When F on O's site in parawollastonite (CaSiO3) (P21/c) (site 4e at 0.24 0.63 0.01) is calculated with HSE, the trap level Et − Ev (+/−) is 5.01 eV and the trap depth Ec − Et (+/−) is 1.70 eV.